Crystal	Symmetry	System	Theory	Remark	Result
indium orthoarsenate (InAsO4)	I41/amd	(100) slab, 10.3 Å film	HSEsol	-	electron affinity 5.53 eV
Ba8ZnGa2	C2/m	-	r2SCAN	-	density of states N(E) averaged over approximately E_F ± 0.4 eV 0.955 states/eV per atom; Hill-averaged shear modulus G_H 8.44 GPa; Young's modulus E in the Hill approximation 20.97 GPa; Poisson's ratio (Voigt–Reuss–Hill average) 0.242; longitudinal wave velocity of the polycrystalline aggregate 2.338 km/s; v_t (polycrystal) 1.365 km/s
Ge2C	I41/amd	(110) surface, 7.4 Å film	HSE06	doubtful: it includes the strain energy of another functional's geometry	surface energy γ 1.61 J/m2
ScFe4Ga	F-43m	Hf at the Sc position (Hf_{Sc}), 1 in 4	HSE06	doubtful: it includes the strain energy of another functional's geometry	ΔE_sub 0.18 eV
SbS	P-3m1	Sn substituting for Sb (site 2 of 3), 1 in 24	optB86b-vdW	doubtful: it includes the strain energy of another functional's geometry	ΔE_sub -0.40 eV
MgCu2In	P63/mmc	Ag at the Cu position (Ag_{Cu}), 1 in 12	MACE-MPA-0 (machine-learned potential)	-	ΔE_sub 0.06 eV
Sr2IrAuIn4	Amm2	(010) slab, 6.7 Å film	HSE06	-	calculated energy band gap 0.00 eV
antiperovskite Ba3SnO	Pm-3m	S substituting for O, 1 in 8	r2SCAN	-	a-axis lattice constant 5.534 Å; mean distance between the dopant and its 6 nearest neighbours 2.961 Å; change in cell volume per atom 3.737 %
CeMnNi4	F-43m	La at the Ce position (La_{Ce}), 1 in 4	PBEsol	-	ΔE_sub 0.63 eV
RhSi3As2	P1	Fe at the Rh position (Fe_{Rh}) (site 2 of 2), 1 in 6	r2SCAN+rVV10	doubtful: it includes the strain energy of another functional's geometry	ΔE_sub 2.06 eV
SnGeTe3	P-31m	neutral Sn-on-Ge antisite defect (Sn_{Ge}), 30-atom cell, from the pure elements	r2SCAN+rVV10	-	energy of formation 0.00 eV
Mg2Pb5Se7	P-1	neutral Se vacancy (V_{Se}) (site 1 of 4), 28-atom cell, from the pure elements	r2SCAN+rVV10	-	energy of formation 2.80 eV
YRh2Bi2	Pmmn	(010) surface, 4.7 Å film	TM	-	WF 3.53 eV
MgY2Te4	C2/m	(010) slab, 6.4 Å film	PBEsol	-	surface energy γ 0.61 J/m2
InGa2B2P5	R3m	-	mBEEF	-	calculated direct band gap 0.537 eV
nickel disulphide (NiS2)	-	(100) film, about 9 Å thick, with O for the outermost S	PBEsol	-	calculated energy band gap 0.00 eV